First-principles data

RPBE+D3 run on Na-Cd-Sn compound Na2CdSn in P63/mmc, no. 194 finished: theoretical energy gap = 0.00 eV
revTPSS run on Hf2S3Se, sheet finished: theoretical energy gap = 1.03 eV
B3PW91 run on zinc-blende gallium antimonide in F-43m, no. 216 finished: theoretical energy gap = 0.71 eV; vs measured: band gap 0.73 eV (298 K)
HSE03 run on Cu2ClI in P3m1, no. 156 finished: theoretical energy gap = 1.79 eV